Computed values

compound & system & method & remark & result \\
\hline
α-cristobalite SiO2(101) with a single-silanol density of 4.9 nm⁻² & band of the Si-O stretch of OH bonded to Si (2 modes per cell) at the reacting site after the step O-HfBr3* + NH3 → O-HfBr2(NH2)* + HBr (earlier: HfBr4 binds at O-H and loses Br as HBr), in-plane cell area of 1.6 nm² & HSE06-D3(BJ) & such values missed their lab check in r2SCAN+rVV10; the product may have lower forms & intensity-weighted average harmonic wavenumber 983 cm^-1 \\
amorphous InGaZnO4 with a surface OH density of 6.9 nm⁻² & band of the O-H stretch of hydrogen-bonded OH bonded to Ga and In (one mode per cell) at the reacting site after the step O-H* + TiCl4 → O-TiCl3* + HCl, in-plane cell area of 1.2 nm² & GGA-PBEsol & such values missed their lab check in r2SCAN+rVV10; one small patch, and a learned potential made the glass; the product may have lower forms & wave number (harmonic) 3430 cm^-1 \\
β-Si3N4(0001) covered with NH2 (6.0 nm⁻²) and NH (6.0 nm⁻²) & band of the wag of NH2 bonded to Hf and Si (mixed with the twist of NH2 bonded to Hf and Si; the highest in wavenumber of 3 such; one mode per cell) at the reacting site after the step N-H* + HfCl4 → N-HfCl3* + HCl, in-plane cell area of 1.5 nm² & GGA-PBEsol & such values missed their lab check in r2SCAN+rVV10; the product may have lower forms & wave number (harmonic) 899 cm^-1 \\
monoclinic HfO2 & hydrogen interstitial paired with substitutional lanthanum on the hafnium site (H_i–La_Hf), charge 0, C1 symmetry, local vibrational mode: the highest of 2, mainly a stretch of O-H & RPBE at r2SCAN's lattice & - & wave number within the harmonic approximation 3450 cm^-1 \\
H-terminated Si(110) (apart from the reaction site) & band of the Si-H stretch of SiH bonded to Ge and two Si (one mode per cell) beside the reacting site before the step PH3(g) → PH2* + H* (at two bonded surface atoms (bare Ge and bare Ge)), in-plane cell area of 1.3 nm² & GGA-PBEsol & - & wave number (harmonic) 2061 cm^-1 \\